First-principles data

SnGeSi4N8 [Pm, monoclinic] by PBEsol -> isotropic aggregate VP 8.543 km/s, polycrystalline transverse sound velocity 4.405 km/s, θD from the mean sound velocity 647.0 K
CdGeN2 [P3m1, trigonal], (0001) biaxial strain, ε = +3% by PBE (remark: doubtful) -> min. Ge–1NN distance 1.797 Å, d_max from Ge to its first coordination shell 1.797 Å
Sc4InGaN6 [Cm, monoclinic] by PET-OMAD-S (machine-learned potential) (remark: without LO-TO splitting) -> highest-frequency Γ mode without LO–TO splitting 635 cm⁻¹
SnPb3S2Se2, 2D sheet by PBE (remark: doubtful) -> electron affinity χ 2.99 eV
SrZrN2 [R-3m, rhombohedral] by PET-MAD-S 1.6 (machine-learned potential) -> volume 14.5 Å^3/atom
berndtite (SnS2) [P-3m1, trigonal] by PBE+D3(BJ) -> volume 22.5 Å^3/atom
YLuTa2O8 [P2, monoclinic], (001) biaxial strain, ε = +3% by PBEsol -> total energy per atom referenced to zero strain 15.07 meV/atom, average of the two in-plane principal stresses (tension taken as positive) 6.426 GPa
MnFePtCo [P4mm], -1.5% uniaxial strain along [001] by CHGNet 0.3.0 (machine-learned potential) -> volume 13.0 Å^3/atom
PF5 [P63/mmc, hexagonal] by GLLB-SC -> theoretical Eg 12.78 eV
PrAu2Al2 [P4/nmm, tetragonal], (110) biaxial strain, ε = +1.5% by SevenNet-l3i5 (machine-learned potential) -> volume 21.0 Å^3/atom
WReS4 [P21/m, monoclinic], external pressure of 1 GPa by rev-vdW-DF2 -> density of electronic states g(E) within roughly 0.4 eV on either side of the Fermi level 0.328 states/eV per atom
SnO [Pmn21, orthorhombic], uniaxially strained by -1% along [001] by PBE+D3(BJ) -> a 3.352 Å, b lattice parameter 5.734 Å, ρ_calc 6.009 g/cm^3, mean nearest-neighbour distance 2.150 Å, min. O–1NN distance 2.150 Å, d_max from O to its first coordination shell 2.165 Å; vs experiment: unstrained SnO (tetragonal, P4/nmm): density = 6.45 g/cm³ (298 K)
Na3AsS4 [I-43m] by MACE-MPA-0+D3(BJ) (machine-learned potential) -> bulk modulus K 31 GPa
Ti4Al2CN [P-3m1, trigonal], (10-10) biaxial strain, ε = -1.2% by PET-OMAD-S (machine-learned potential) -> volume 13.0 Å^3/atom
Mn3PtO [P-4m2, tetragonal], uniaxially strained by +1.6% along [110] by PBEsol -> applied uniaxial stress (σ > 0 for tension) 2.870 GPa
C15 MgCu2 by EAM (force field) -> lowest optical phonon frequency at Γ (imaginary shown as negative) 81.47 cm⁻¹